{"formula": "amorphous InGaZnO4 with a surface OH density of 6.9 nm⁻²", "case": "surface Zn atom (bonded to 4 O; 2.6 Å below the adsorbate-free surface's top heavy atom) beside the adsorbed product of the step O-H* + O-Mg(C5H5)* → (O)2Mg* + CpH (earlier: MgCp2 binds at O-H and loses Cp as CpH), adsorption density 0.86 nm⁻²", "xc": "HSE06 ΔSCF on r²SCAN+rVV10 geometries", "remark": "its lab check passed, but had no case like this; one small patch, and a learned potential made the glass; the surface is metastable, as it has a lower form; its calibration, in a metal, may not carry over; the product may have lower forms", "Zn 2p3/2 core-level binding energy (CLBE, from the surface's pre-adsorption vacuum level, aligned to one measured peak) [eV]": 1026.48}
{"formula": "CuAl2", "sg": "I4/mcm, No. 140", "case": "point defect Rh_{Cu}", "xc": "RPBE + defect scattering theory", "remark": "not checked against measurements", "isotropic average of the dilute-limit defect resistivity per at.% [μΩ cm per at.%]": 3.11}
{"formula": "methylated amorphous SiO2 with 2.8 × 10¹⁴ Si-CH3/cm² and 1.4 × 10¹⁴ OH/cm² (SiOCH model)", "case": "trichloro(cyclopentadienyl)hafnium adsorbed, cell footprint 1.45 nm²", "xc": "optB88-vdW//r²SCAN+rVV10", "remark": "not checked against measurements; one patch of a glass that a learned potential made; the slab may have a lower form", "molecular ΔE_ads (negative for binding) [eV]": -0.87}
{"formula": "wurtzite GaN with Zn on 4.17% of the cation sites and Si on 4.17% of the cation sites", "case": "stress-free, one quasi-random Ga44Zn2Si2N48 cell", "xc": "PBEsol", "remark": "not checked against measurements", "c-axis longitudinal acoustic velocity with piezoelectric stiffening [km/s]": 8.02}
{"formula": "SiO2 on (001) silicon (model 2)", "case": "O atom (bonded to 2 Si at 1.69 Å with an angle of 139°; 2.0 Å into the Si from the interface) in a stack", "xc": "HSE06", "remark": "one small model of the interface", "IAO partial charge on O in the ground state [e]": -0.87}
{"formula": "AlN", "sg": "P6_3mc, No. 186", "case": "silicon on the aluminum sublattice at a threading edge dislocation with b = 1/3⟨11-20⟩, Burgers vector 1/3⟨11-20⟩, line along [0001], glide plane (1-100), core structure: 4 ring, one defect per 10.0 Å of line", "xc": "r2SCAN", "remark": "this method missed its lab check in Si; the clean core has a lower form, which was corrected for", "binding energy to the dislocation in charge state +1 (positive = attractive) [eV]": 0.84}
{"formula": "WZ Al0.67Sc0.33N(0001) between Zr-terminated ZrB2(0001) plates with no voltage across them", "case": "thickness 8 cation layers, zigzag-chain ordering of the minority cation, ZrB2 in the AlB2 structure strained to the film's in-plane lattice, single domain, abrupt interfaces", "xc": "LDA on r²SCAN+rVV10 geometries", "remark": "the same calculation in HSE06 missed its lab check; carriers spilled into the film in r2SCAN+rVV10, so barriers and fields reflect a pinned band edge, not the interface", "conduction-band offset from the electrode Fermi level (P away from the interface) [eV]": -0.37, "EC − EF at the interface that the polarisation points towards [eV]": 0.92, "Φp (P pointing away from the interface) [eV]": 3.26, "Φp (P pointing toward the interface) [eV]": 1.98}
{"formula": "amorphous SiN:H containing 20 at.% hydrogen (modeled as Si44N62H26)", "case": "one Xe atom, single-cell bottleneck in a ring containing 6 silicon, 5 nitrogen and 1 hydrogen atoms, center-to-nearest-atom distance 0.79 Å in the pristine glass, closest approach 2.36 Å between Xe and H", "xc": "r²SCAN on r²SCAN+rVV10 geometries", "remark": "not checked against measurements; the glass is a bond-switching model; bonds of the glass change", "permeation energy barrier ΔE_perm (top of the easiest pathway through the glass, with the free gas as zero) [eV]": 7.26, "overall diffusion barrier along the optimal minimum-energy path (MEP) through the glass, referenced to the lowest-energy site [eV]": 7.36}
{"formula": "non-crystalline In–Ga–Zn oxide with [In]:[Ga]:[Zn] = 1:1:2", "case": "metal with the most spin at interstitial H (charge 0; with a neutral H atom or a hole on O)", "xc": "LAK on r²SCAN geometries", "remark": "a learned potential made the glass; the isotropic part lacks core polarization; such forms are almost never the stable ones; some sites aren't minima in HSE06; most sites ionize in HSE06", "isotropic ⁶⁷Zn hyperfine coupling (mean over 10 sites where that is Zn) [MHz]": -38.0, "isotropic ⁶⁷Zn hyperfine coupling (lowest of 10 sites where that is Zn) [MHz]": -62.0, "isotropic ⁶⁷Zn hyperfine coupling (highest of 10 sites where that is Zn) [MHz]": -4.0, "scatter (1σ) of the isotropic ⁶⁷Zn hyperfine coupling (over 10 sites where that is Zn) [MHz]": 19, "isotropic ⁶⁷Zn hyperfine coupling (mean over the 3 sites where it's bonded to 3 O and 1 H) [MHz]": -32.0, "isotropic ⁶⁷Zn hyperfine coupling (mean over the 5 sites where it's bonded to 4 O and 1 H) [MHz]": -48.0}
{"formula": "AlMe2Cl on H-terminated Si(100)-(2×1) with one H per dimer atom", "case": "molecular adsorption, coverage 0.85 nm⁻²", "xc": "rev-vdW-DF2//r²SCAN+rVV10", "remark": "not checked against measurements", "adsorption energy relative to ½ [AlMe2Cl]2 [eV]": 0.09}
{"formula": "YAG (Y3Al5O12)", "case": "point defect N_{i}", "xc": "G0W0@r²SCAN + r²SCAN relaxation energies", "remark": "a lower state may be missing; the host's gap may be too narrow; not converged with the cell's size; not checked against measurements", "acceptor ionization energy (0/-) [eV]": 3.92}
{"formula": "monoclinic HfO2", "sg": "P2_1/c, No. 14", "case": "point defect C_{O}, O site in a shell of 3 Hf, mean radius 2.08 Å, charge states +2 and +1 with net moments of 0 μB and 1 μB respectively, the +2 state being metastable", "xc": "HSE06", "remark": "one charge is never the lowest (negative U); the spin is unsure; a lower electronic state was found; the host also self-traps holes; such barriers missed their lab check, and real ones can be far lower", "Eb,p (classical, CC diagram, q = +1 before capture) [eV]": 0.50, "Marcus-theory energy barrier to hole capture, initial charge +1 [eV]": 0.47}
{"formula": "LaZn4", "sg": "Cmcm, No. 63", "case": "geometry optimized at the r²SCAN level, axis convention c < a < b", "xc": "HSE06 + Boltzmann transport with a constant mean free path", "remark": "the same calculation in r2SCAN missed its lab check", "ordinary Hall effect (OHE) coefficient in a weak a-axis magnetic field at 295 K (negative for electrons) [×10⁻¹⁰ m³/C]": 1.62, "normal Hall coefficient at 295 K (low field along b, negative for n-type conduction) [×10⁻¹⁰ m³/C]": -1.02, "initial slope dρ_H/dB of the ordinary Hall resistivity at 295 K for B ∥ c (negative if electron-like) [×10⁻¹⁰ m³/C]": -0.706, "ordinary Hall effect (OHE) coefficient averaged over orientations at 295 K (weak field, negative for electrons) [×10⁻¹⁰ m³/C]": -0.032}
{"formula": "PtAl", "sg": "P2_13, No. 198", "case": "isolated [110] nanowire with a diameter of 0.95 nm, made, 34-atom Al17Pt17 repeat unit, axial transport at 300 K, atomic-sphere projection", "xc": "r2SCAN", "remark": "partly reconstructed from the ideal cut; very sensitive to the Fermi level", "fraction of the ballistic conductance carried by undercoordinated atoms [%]": 84.0}
{"formula": "amorphous In-Ga-Zn oxide (In:Ga:Zn = 2:1:1)", "case": "O atom (neighbours In at 2.02 Å (which has 5 O), In at 2.14 Å (6 O), In at 2.14 Å (6 O)), defect-free, quenched sample 2", "xc": "HSE06 ΔSCF on r²SCAN geometries", "remark": "not checked against measurements; a learned potential made the glass", "ΔEB(O 1s) with respect to the pristine-film O average [eV]": -0.50}
{"formula": "the gas-phase dissociative electron attachment e⁻ + MnO(OH) → Mn(OH)⁻ + O", "xc": "CCSD(T)//ωB97X-D3(BJ)", "remark": "not checked against measurements", "thermochemical threshold Eth(0 K) [eV]": 3.09}